[PBEsol on HSE06 geometries] zinc monoxide (ZnO), (Ag_Zn–S_O) defect complex, charge 0, spin 1/2, about C3v symmetry, nucleus: Zn with 3 O at 1.95 to 1.96 Å and 1 S at 2.27 Å, 3.78 Å from the atom with the most spin, mean of 3 alike (remark: the isotropic part lacks core polarization): isotropic hyperfine coupling constant of ⁶⁷Zn = -2.05 MHz, b(⁶⁷Zn) (hyperfine convention A∥ = a + 2b) = -0.94 MHz
[HSE06 on r²SCAN geometries] amorphous InGaZnO4, Ga atom (with a share of the trapped electrons; neighbours O at 1.83, 1.86 and 1.87 Å; nearest metal In at 2.75 Å; 1.43 Å from the defect) at an O vacancy with one H 4.0 Å away (charge -1; as H on metal; the missing O was bonded to 1 In, 1 Ga and 1 Zn; the metals nearest to the vacant site are Ga at 1.4 Å, In at 1.7 Å, Zn at 2.2 Å, Zn at 3.3 Å and In at 3.5 Å) (remark: such values missed their lab check; a learned potential made the glass; metals trap two of the electrons, and in HSE06 such forms are almost never as stable as charge +1): gallium-71 quadrupolar coupling C_Q = -12.5 MHz, quadrupole asymmetry parameter η = 0.43
[HSE06 on r²SCAN geometries] amorphous In-Ga-Zn oxide (In:Ga:Zn = 1:1:2), defect-free (remark: such values missed their lab check, which had only other elements; a learned potential made the glass): ¹¹⁵In ⟨abs(C_Q)⟩ (mean over 8 quenched cells) = 219 MHz, lower end of the range of mean ¹¹⁵In C_Q magnitudes across 8 quenched samples = 210 MHz, largest site-averaged ¹¹⁵In C_Q magnitude among 8 quenched models = 237 MHz, 1σ spread of the average magnitude of the ¹¹⁵In nuclear quadrupole coupling constant (C_Q) over 8 quenched structures = 10 MHz
[ωB97X-D3(BJ)] TS for the gas-phase reaction MoOCl₄ + CH₃C(O)OH → MoO(CH₃C(O)O)Cl₃ + HCl, a protolysis, singlet path: d(H–Cl) of the forming bond = 1.29 Å, forming-bond H-Cl Mayer BO = 0.95
[r²SCAN+rVV10] hydroxylated α-cristobalite SiO₂(101) (single silanols, 4.9 OH/nm²), band of the Hf-Cl stretch of Cl bonded to Hf (the lower in wavenumber of 2 such; one mode per cell) at the reacting site after the step Si-O-H* + HfCl4 → Si-O-HfCl3* + HCl (earlier: SiCl4 binds at O-H and loses Cl as HCl, then H2O replaces the grafted group's Cl with OH, releasing HCl (three times)), 1.6 nm² cell (remark: such values missed their lab check in r2SCAN+rVV10; the product may have lower forms; less sure, as it couples to atoms that were held): harm. freq. = 321 cm⁻¹, harmonic freq. (deuterated, H → D) = 318 cm⁻¹
[B3LYP-D4/C-PCM] the fourth transition state in the aqueous cleavage of the Ge-N bond of GeF3-NHGe(OH)3 (a cluster model of the oxidised surface of a nitride of Ge) by HF2⁻, 3 further explicit waters, etchant at 1 mol/L, associative path; at this point: Ge-F forms and H transfer: d(Ge–N) for the bond to the leaving group = 1.979 Å, unsigned wavenumber of the imaginary mode = 59 cm⁻¹, incipient Ge–F bond length = 2.984 Å, bond angle between the attacking and departing groups = 69 °
[PBEsol on r²SCAN+rVV10 geometries] a shorted capacitor of wurtzite Zn0.67Mg0.33O (0001) between Zr-ended ZrB2(0001) electrodes, 8 cation planes thick, ordered alloy with zigzag chains of the rarer cation, AlB2-type ZrB2 strained to fit the film, single domain (remark: the same calculation in r2SCAN+rVV10 missed its lab check; an interface reacted; sensitive to the k-mesh; carriers spilled into the film in r2SCAN+rVV10, so barriers and fields reflect a pinned band edge, not the interface; includes any change in the interface's bonding): change in the interfacial barrier EC − EF on ferroelectric switching (P away from minus toward the electrode) = -0.70 eV
[r²SCAN+rVV10] ScF₃ (100) facet at its site of sixfold coordination, ligand transfer F* + HCl → Cl* + HF, which hands Cl to a top Sc atom (originally bonded to 6 F), 1.62 nm² cell (remark: not checked against measurements): energy of the lowest-energy bound state located relative to the separated reactants = -1.22 eV, ΔE_reaction, most strongly bound state found to noninteracting products = 1.39 eV
[LAK on r²SCAN geometries] amorphous phase of In-Ga-Zn-O with 1:1:4 cation stoichiometry, O atom (bonded to 2 In and 2 Zn; 3.08 Å from the defect) at an O vacancy holding one H (charge +1; as H on metal; the missing O was bonded to 1 Ga and 2 Zn; nearest metals Ga at 1.8 Å, Zn at 2.1 Å, Zn at 2.8 Å, Zn at 3.2 Å and Zn at 3.3 Å) (remark: such values missed their lab check; a learned potential made the glass; the sign means little, as η is near 1): ¹⁷O QCC (C_Q) = -2.37 MHz
[ωB97M-V/SMD//B3LYP-D4] water-only wet etch step on an oxidized Nb nitride surface (cluster NbO(OH)₂-NHNbO(OH)₂, Nb-N bond hydrolyzed), 3 further explicit waters, in pure water, hydrolysis (remark: this method missed its lab check; the metal has fewer neighbors than in many solids, so may react far more easily than its film; the metal may hold too few waters; ωB97M-V's barriers on metals are below measured ones; forms with a further bridge, which can be much lower, were left out): Δ‡G at 25 °C (greatest increase from the reactants or any preceding local minimum) = 28.0 kJ mol⁻¹, log10 of the per-bond transition state theory rate in s⁻¹ at 25 °C in pure H2O = 7.9
[RPBE on r²SCAN geometries] H-terminated Si(110) (one H per surface Si) after addition of 0.8 HCl per nm², recoil ejection of H from the surface, kick along the outward normal to the H atom, which has 1 H-Si bond to the surface and is outermost, 1.25 nm² cell at 0 K (remark: the same calculation in r2SCAN missed its lab check on differences between elements' cohesive energies): neutral H removal energy at frozen geometry = 3.48 eV
[DFT-PBEsol] Mg_4 on TiN(111):NH, with NH in all sites of the next N layer, lowest form found, unreacted with the surface (remark: the same calculation in r2SCAN+rVV10 missed its lab check; an idealized termination): cluster binding energy per atom vs. separated adatoms on the surface (positive = bound) = 0.01 eV, energy cost of splitting off one atom as an isolated adatom = -0.29 eV, E_form per atom (vs. bulk metal) = 0.10 eV, binding energy per atom relative to free atoms (positive = bound) = 1.62 eV, binding energy relative to separate adsorbed clusters of 2 and 2 atoms (positive if bound) = -0.28 eV
[r²SCAN + one-dimensional multiphonon theory with HSE06 coupling] aluminium nitride (AlN), (Si_Al–V_N) defect complex, net spin 1 μB at charge -1 and 0 μB at charge -2, in a metastable form at charge -1 (remark: one charge is never the lowest (negative U); such values missed their lab check badly, and real capture can be far faster): electron capture cross-section σn at 300 K via direct multiphonon emission, defect charge q = -1 before capture = 2.8e-18 cm²
[r²SCAN ΔSCF on HSE06 geometries] amorphous InGaZnO₄ with an amorphous SiO₂ overlayer (model #2), O atom (bonded to 2 Ga at 1.96 to 2.09 Å, 1 Zn at 1.98 Å and 1 In at 2.08 Å; 2.5 Å from the defect's centre; 3.4 Å into the amorphous InGaZnO4 from the interface) at an O vacancy with 2 N in place of 2 O beside it (charge 0; 2.6 Å into the amorphous InGaZnO4 from the interface) in a stack (remark: atoms' shifts narrowly missed their lab check; one small model of the interface; includes a wider rearrangement of the stack; atoms move off their sites): O 1s chemical shift from the average binding energy in the bulk-like region of the amorphous InGaZnO₄ in the absence of the defect = 0.06 eV
[optB88-vdW//rev-vdW-DF2] CH₂OH adsorbed on the (101̄1) facet of Ni₂Al₃ with Al as the terminating layer (remark: the same calculation in rev-vdW-DF2 missed its lab check): formation energy taking CH₄(g), H₂O(g) and H₂(g) as reference states = 0.08 eV
[r²SCAN+rVV10] pristine Mo(110), loss peak (mostly the scissor of NH2 bonded to two Mo) in the infrared difference spectrum (after less before, reacting groups only, field normal to the surface, 20 cm-1 line width) of the step NH2* → NH* + H* (earlier: NH2 is adsorbed alone), 1.1 nm² cell (remark: not checked against measurements; the product may have lower forms): integrated IR intensity of a single line as high as the loss peak, per cell = 32 km/mol
[LDA on r²SCAN+rVV10 geometries] freestanding (010)-oriented Hf₀.₅Zr₀.₅O₂ thin film 6 cation layers thick, cut from the ferroelectric orthorhombic Pca2_1 phase, polar axis c, Hf and Zr in alternate planes, 2×1 cell, bare, doped with 1 Sr for Hf and 1 O vacancy per 53 Å² cell, dopants in the outermost cation layer (remark: not checked against measurements): doping reaction energy (reactant: rock-salt SrO, by-product: monoclinic HfO₂) = -1.194 eV per Sr, change in vacuum-level offset upon doping (face nearer the dopants minus far face) = -1.41 eV
[LAK on r²SCAN geometries] amorphous In-Ga oxide (In:Ga = 3:1), O atom (bonded to 2 In and 1 Ga; 2.73 Å from the defect) at interstitial H (charge -1; as H on metal; nearest metals Ga at 1.7 Å, In at 2.3 Å, Ga at 2.9 Å, Ga at 3.2 Å and In at 3.3 Å) (remark: such values missed their lab check; a learned potential made the glass; usually not the lowest form at this charge): ¹⁷O QCC (C_Q) = 4.83 MHz
[DFT-r2SCAN] Sigma 3 (111)[11̄0] symmetric tilt GB in fcc gold, pulled along its normal at 0 K with the lateral lattice held, 12-site bicrystal 2.9 Å across at its narrowest with boundaries 14 Å apart, 450 eV cutoff, strain counted from the clean bicrystal's length, tension positive (remark: not fully relaxed; a rearranged structure's, as it has already given way in part): normal stress σ at a strain of 21% = 8.1 GPa
[DFT-r2SCAN] cubic BN (F-43m) with Si at 1.56% of the N positions and a dopant density of 1.3 × 10²¹ /cm³, periodic array of neutral dopants, at the undoped r2SCAN lattice, a competing form, site symmetry -43m (remark: not checked against measurements): E_rel vs. the preferred configuration of 3m site symmetry = 0.14 eV, mean Si nearest-neighbour bond length = 1.806 Å, magnitude of the Si off-centring from the lattice site = 0.00 Å, magnetic moment per dopant atom = 1 μB
[DFT-r2SCAN] alpha-aluminum(III) oxide, (La_Al–Si_Al) defect complex, charge +1, atom: O with 1 Si at 1.81 Å and 3 Al at 1.89 to 2.07 Å, 1.8 Å from the defect: QTAIM atomic charge of O in the ground state = -1.66 e, Δq_Bader(O) relative to the pristine bulk = 0.01 e
[r²SCAN with semicore states] amorphous gallium zinc oxide with an atomic Ga:Zn ratio of 1:2, O atom (bonded to 2 Ga and 2 Zn at 1.94 to 2.05 Å), defect-free, quenched sample 5 (remark: such values missed their lab check; a learned potential made the glass): ¹⁷O QCC (C_Q) = 3.01 MHz
[DFT-r2SCAN] amorphous indium gallium oxide with an atomic In:Ga ratio of 2:1, In atom (with a share of the trapped electrons; neighbours O at 2.11, 2.12 and 2.15 Å; nearest metal In at 2.75 Å; 1.8 Å from the defect) at an O vacancy (charge 0; the missing O was bonded to 4 In; nearest metals In at 1.8 Å, In at 2.1 Å, In at 2.3 Å, In at 2.7 Å and Ga at 3.7 Å) (remark: such values missed their lab check, which had only other elements; a learned potential made the glass): ¹¹⁵In quadrupolar coupling constant C_Q = 217 MHz, quadrupole asymmetry parameter η = 0.36
[rev-vdW-DF2] Ru(CH2CHCHCH2)(PhEt) adsorbed on Ru(10-15) precovered with 5.9 NH per nm², 1.69 nm² cell, PhEt: ethylbenzene (remark: the layer rearranges into a higher form than its reference, and a lower one may exist; the search may have missed a lower arrangement of the layer): net adsorbate charge (Bader partitioning of the electron density) = -0.64 e, work-function difference between the surface with and without the adsorbate = -0.22 eV, highest unscaled harmonic adsorbate frequency ω_max = 3090 cm⁻¹
[r²SCAN+rVV10 on rescaled rev-vdW-DF2 geometries] fluorine interstitial in the subsurface region of Rh(100), the most weakly bound atom of an adsorbed layer of 10.4 F atoms/nm² (6 per cell), with the others left on the surface, most stable site 2.15 to 4.3 Å deep (remark: the same calculation in rev-vdW-DF2 missed its lab check on pure metals): energy relative to the adsorbed state F* = 4.69 eV
[DFT-r2SCAN] tetragonal germanium(IV) oxide, vanadium atom occupying a Ge lattice site, in its lowest form at each charge (remark: not checked against measurements): donor level (+/0) above Ev = 0.39 eV, ∂(ε(+1/0) − E_VBM)/∂P = 1 meV/GPa, pressure coefficient of EC − ε(+1/0) = 50 meV/GPa
[rev-vdW-DF2] bond scission step SiHCl₃* → SiHCl₂* + Cl* on the Ni/Si-terminated (111) facet of NiSi decorated with Ni adatoms at 7.8 nm⁻², 1.16 nm² cell (remark: this method missed its lab check on clean surfaces' barriers; an adsorbed state may be short-lived; it may split as it lands; only an estimate, as no saddle converged): transition-state energy relative to the adsorbed reactant = 0.16 eV
[DFT-r2SCAN] interstitial Cr impurity in hydrogenated silicon nitride dielectric (amorphous SiN:H, [H] = 20 at.%), Fermi level at mid-gap (remark: not checked against measurements; the glass is a bond-switching model; no lower charge was tried; the guest binds to a flaw of the glass in some cells): energetically favoured charge state = 0.00 e
[ωB97M-V//ωB97X-D3(BJ)] complex between the products Pt(CH₃O)₃F₃ and HF of the gas-phase Pt(CH₃O)₂F₄ + CH₃OH protolysis, triplet (remark: not checked against measurements; strong spin-orbit coupling is left out): enthalpy at 298 K with respect to the infinitely separated reactants = -64.4 kJ mol⁻¹
[r²SCAN molecular dynamics] fluorinated (001) surface of monoclinic ZrO₂ with 7.5 bridging F per nm², recoil ejection of ZrF from the surface, kick along the outward normal to the group ZrF as a whole with ligands that it shared with its neighbours, which has 4 Zr-O, 1 Zr-F and 1 F-Zr bonds to the surface and whose Zr lies 1.14 Å below the highest atom, 1.07 nm² cell at 0 K, one trajectory after a recoil of 12.28 eV (remark: may be off, as the trajectory didn't conserve energy well): ΔE_pot at 13.1 fs = 2.08 eV, ΔE_pot at 24.33 fs = 3.55 eV, ΔE_pot at 39.8 fs = 5.19 eV, ΔE_pot at 56.89 fs = 6.92 eV, ΔE_pot at 79.88 fs = 7.75 eV, ΔE_pot at 111.5 fs = 7.99 eV
[r²SCAN+rVV10 on rescaled rev-vdW-DF2 geometries] atomic oxygen incorporated interstitially just below the Si-terminated (011) facet of PtSi, axes b < a < c, 1.3 O atoms/nm², most stable site 2.37 to 4.73 Å deep (remark: the same calculation in rev-vdW-DF2 missed its lab check on pure metals; reference state: metastable, as a structure with a displaced host atom lies lower): energy relative to the adsorbed state O* = 2.15 eV
[rev-vdW-DF2//r²SCAN+rVV10] reconstructed C54 TiSi₂(001) slab with 0.6 F per nm² adsorbed, 1.57 nm² cell (remark: a rebuilt layer, which a real surface needn't reach): work function (WF) = 4.62 eV, modification-induced work function change, ΔΦ = 0.04 eV